Crystal  Space group  Case  Theory  Remark  Surface energy [J m-2]  lab value
CrB-type CaSi  Cmcm  (001) surface, 9.7 Å film  r2SCAN  doubtful: it includes the strain energy of another functional's geometry  0.8  -
rammelsbergite (NiAs2)  Pnnm  (100) surface, 4.7 Å film  MACE-MPA-0 (machine-learned potential)  -  1.2  -
zinc blende gallium arsenide  F-43m, no. 216  (110)-oriented surface, 10.2 Å film  PBEsol  doubtful: it includes the strain energy of another functional's geometry  0.7  surface energy 0.76 J/m² (single crystal, (110) face, double cantilever beam)
TiCoSi  Pnma, no. 62  (010)-oriented surface, 7.3 Å film  MACE-MPA-0 (machine-learned potential)  -  2.6  -
InAs  Pa-3  (001) surface, 7.5 Å film  PBE  doubtful: the cells may differ in a second way, such as a distortion that only some of them made, so their differences needn't come from the stated change  0.2  InAs (F-43m): surface energy 0.43 J/m² (single crystal, (110) face, indentation)
rock salt titanium nitride  Fm-3m, no. 225  (001)-oriented surface, 17.0 Å film  PBE+rVV10L  doubtful: it includes the strain energy of another functional's geometry  1.6  -
copper  Fm-3m, no. 225  (110)-oriented surface, 8.8 Å film  WC  doubtful: it includes the strain energy of another functional's geometry  1.8  Cu (Fm-3m): mean surface energy 1.65 J/m²
fcc nickel  -  (001)-oriented surface, 10.4 Å film  rSCAN  doubtful: it includes the strain energy of another functional's geometry  2.6  Ni (Fm-3m): mean surface energy 2.3 J/m²